Simulation summary

BEEF-vdW on rescaled rev-vdW-DF2 geometries gives a single Pd-for-Si substitution 3.3 Å under the mixed Ni–Si termination of NiSi(010) (cell edges b₀ < a₀ < c₀) (remark: the same calculation in rev-vdW-DF2 missed its lab check on pure metals) a ΔE<sub>sub</sub> (Pd from Pd(s), Si to Si(s)) of 0.84 eV and an E<sub>seg</sub> (vs. equivalent site 5.0 Å deep, negative when this site is preferred) of -0.54 eV.

r2SCAN meta-GGA gives amorphous Ru<sub>72</sub>B<sub>28</sub> with one Ru atom replaced by Hf (sample mean, one value per site) (remark: not checked against measurements; a learned potential made the glass) a substitution energy with bulk Hf and bulk Ru as reference states of -1.31 eV.

r²SCAN+rVV10 on rescaled rev-vdW-DF2 geometries gives Hf_Si in TiSi(210) (Si/Ti-terminated, site depth 3.4 Å) (unit-cell axes b < c < a) (remark: the same calculation in rev-vdW-DF2 missed its lab check on pure metals) a ΔE<sub>sub</sub> (Hf from Hf(s), Si to Si(s)) of 3.95 eV and an E<sub>seg</sub> (vs. equivalent site 5.0 Å deep, negative when this site is preferred) of 0.25 eV.

r2SCAN meta-GGA gives amorphous Ir<sub>45</sub>Ta<sub>55</sub> with one Ir atom replaced by Ge (sample mean, one value per site) (remark: not checked against measurements; a learned potential made the glass; only 2 sites gave a value) a substitution energy with bulk Ge and bulk Ir as reference states of 0.85 eV.

r²SCAN+rVV10 on rescaled rev-vdW-DF2 geometries predicts that Pd in place of one Al atom in the top plane of the Al-terminated θ-CuAl2(001) surface (Pd relaxes off the site) (remark: the same calculation in rev-vdW-DF2 missed its lab check on pure metals) has a ΔE<sub>sub</sub> (Pd from Pd(s), Al to Al(s)) of -0.81 eV and an E<sub>seg</sub> (vs. equivalent site 4.7 Å deep, negative when this site is preferred) of 0.00 eV.

rev-vdW-DF2 gives Rh in place of one Al atom in the top plane of the Al/Rh-terminated RhAl(110) surface (remark: this method missed its lab check on pure metals) a ΔE<sub>sub</sub> (Rh from Rh(s), Al to Al(s)) of 2.63 eV and an E<sub>seg</sub> (vs. equivalent site 4.3 Å deep, negative when this site is preferred) of -0.46 eV.

r²SCAN+rVV10 on rescaled rev-vdW-DF2 geometries predicts that Pd in place of one Al atom in the top plane of the Al(111) surface (remark: the same calculation in rev-vdW-DF2 missed its lab check on pure metals) has a ΔE<sub>sub</sub> (Pd from Pd(s), Al to Al(s)) of -1.49 eV and an E<sub>seg</sub> (vs. equivalent site 4.7 Å deep, negative when this site is preferred) of -0.06 eV.

BEEF-vdW on rescaled rev-vdW-DF2 geometries predicts that Ir substituted for one Si atom 5.4 Å below the Si-terminated C49-TiSi<sub>2</sub>(021) surface (setting with a < c < b) (remark: the same calculation in rev-vdW-DF2 missed its lab check on pure metals; the real surface would probably be partly covered by its own adatoms) has a ΔE<sub>sub</sub> (Ir from Ir(s), Si to Si(s)) of 0.93 eV.

BEEF-vdW on rescaled rev-vdW-DF2 geometries gives hydrogen incorporated at one Si lattice site 2.7 Å beneath the IrSi(011) surface (Si-terminated) (cell edges b₀ < a₀ < c₀) (remark: the same calculation in rev-vdW-DF2 missed its lab check on pure metals) a replacement energy of Si by H, with ½ H<sub>2</sub>(g) as the H source and solid Si as the Si reservoir of 2.87 eV.

BEEF-vdW on rescaled rev-vdW-DF2 geometries gives Sb_Si in Ti<sub>5</sub>Si<sub>3</sub>(0001) (Si/Ti-terminated, site depth 5.1 Å) (remark: the same calculation in rev-vdW-DF2 missed its lab check on pure metals) an E<sub>form</sub>(Sb_Si) with respect to SbH<sub>3</sub>(g) − 3/2 H<sub>2</sub>(g) and solid Si of -0.20 eV.

BEEF-vdW on rescaled rev-vdW-DF2 geometries predicts that H-doped Mo(100) (one substitutional dopant, site 1.4 Å below the surface) (vacancy formation included, H at the side of the vacancy) (remark: the same calculation in rev-vdW-DF2 missed its lab check on pure metals; metastable, as a structure with a displaced host atom lies over 1 eV lower) has a replacement energy of Mo by H, with ½ H<sub>2</sub>(g) as the H source and solid Mo as the Mo reservoir of 1.50 eV and an E<sub>seg</sub> (vs. equivalent site 4.6 Å deep, negative when this site is preferred) of -1.62 eV.

RPBE on rescaled rev-vdW-DF2 geometries gives one scandium atom incorporated at the silicon lattice site 5.4 Å below the ScSi (010) surface terminated by scandium (c < a < b setting) (remark: the same calculation in rev-vdW-DF2 missed its lab check on pure metals; run without spin, though it may be magnetic) a ΔE<sub>sub</sub> (Sc from Sc(s), Si to Si(s)) of 3.11 eV.

rev-vdW-DF2 predicts that Rh substituting for one Zr atom at a depth of 1.1 Å in Si-terminated ZrSi<sub>2</sub>(021) (c < a < b setting) (remark: this method missed its lab check on pure metals) has a ΔE<sub>sub</sub> (Rh from Rh(s), Zr to Zr(s)) of 1.06 eV and an E<sub>seg</sub> (vs. equivalent site 4.6 Å deep, negative when this site is preferred) of -1.39 eV.

r2SCAN meta-GGA gives Ge on Ta's site in amorphous Ta4N (mean over sites) (remark: not checked against measurements; a learned potential made the glass) a substitution energy with bulk Ge and bulk Ta as reference states of 0.57 eV.

rev-vdW-DF2 predicts that Pd substituting for one Ti atom at a depth of 4.0 Å in Al-terminated Al<sub>3</sub>Ti(110) (remark: this method missed its lab check on pure metals) has a ΔE<sub>sub</sub> (Pd from Pd(s), Ti to Ti(s)) of -0.09 eV.

RPBE on rescaled rev-vdW-DF2 geometries gives a single Nb-for-Si substitution 1.9 Å under the mixed Co–Si termination of CoSi<sub>2</sub>(110) (remark: the same calculation in rev-vdW-DF2 missed its lab check on pure metals) a ΔE<sub>sub</sub> (Nb from Nb(s), Si to Si(s)) of 0.24 eV and an E<sub>seg</sub> (vs. equivalent site 3.8 Å deep, negative when this site is preferred) of -0.17 eV.

BEEF-vdW on rescaled rev-vdW-DF2 geometries gives As in place of one Ni atom in the top plane of the ferromagnetic Ni(100) surface (remark: the same calculation in rev-vdW-DF2 missed its lab check on pure metals) an energy to replace one nickel atom with arsenic, referred to gaseous AsH<sub>3</sub> less 3/2 H<sub>2</sub> and to ferromagnetic solid nickel of -2.32 eV and an E<sub>seg</sub> (vs. equivalent site 5.2 Å deep, negative when this site is preferred) of -1.14 eV.

RPBE on rescaled rev-vdW-DF2 geometries predicts that Zn substituted for one N atom 4.8 Å below the N-terminated ε-TaN(10-11) surface (remark: the same calculation in rev-vdW-DF2 missed its lab check on pure metals) has a substitution energy E<sub>sub</sub>, Zn on N site, μ_Zn = μ(bulk Zn), μ_N = μ(NH<sub>3</sub>, gas) − 3/2 μ(H<sub>2</sub>) of 6.82 eV.

RPBE on r²SCAN geometries predicts that amorphous Ni<sub>50</sub>Zr<sub>50</sub> with one Ni atom replaced by Y (sample mean, one value per site) (remark: not checked against measurements; a learned potential made the glass; only 2 sites gave a value) has a substitution energy with bulk Y and bulk Ni as reference states of 2.31 eV.

RPBE on rescaled rev-vdW-DF2 geometries predicts that Sc-doped W(110) (one substitutional dopant, site 2.2 Å below the surface) (remark: the same calculation in rev-vdW-DF2 missed its lab check on pure metals) has a ΔE<sub>sub</sub> (Sc from Sc(s), W to W(s)) of 0.27 eV and an E<sub>seg</sub> (vs. equivalent site 4.4 Å deep, negative when this site is preferred) of 0.09 eV.

RPBE on rescaled rev-vdW-DF2 geometries predicts that I-doped Ru(10-11) (one substitutional dopant, site 4.4 Å below the surface) (remark: the same calculation in rev-vdW-DF2 missed its lab check on pure metals) has a formation energy of substitutional I on the Ru site relative to HI(g) − 1/2 H<sub>2</sub>(g) and Ru(s) of 4.10 eV.

BEEF-vdW on rescaled rev-vdW-DF2 geometries predicts that tin incorporated at one Al lattice site 2.9 Å beneath the NiAl(100) surface (Al-terminated) (remark: the same calculation in rev-vdW-DF2 missed its lab check on pure metals; the clean slab may be magnetic) has a Sn-for-Al substitution energy vs. α-Sn(s) and Al(s) of 1.66 eV.